Compound  Method  Surface free energy [J m-2]  Distance to the nearest phase boundary [eV]  Segregation energy E_seg [eV]
Sn in Si(001) (strain +1%, Δμ_H = −0.38 eV)  DFT (r2SCAN)  0.709  0.20  -0.146